r²SCAN run on LiBiAs₂O₇ (No. 5) finished: Vzz at the Li nucleus = -0.107 ×10²¹ V/m², asymmetry parameter of the electric field gradient at Li = 0.09, unsigned quadrupole coupling constant (QCC) of Li = 0.103 MHz, highest Li NQR frequency = 0.052 MHz, Vzz at the Bi nucleus = 13.9 ×10²¹ V/m², asymmetry parameter of the electric field gradient at Bi = 0.26
r²SCAN run on Pt₃V₂S₈ (No. 55) finished: E_form = -0.72 eV atom⁻¹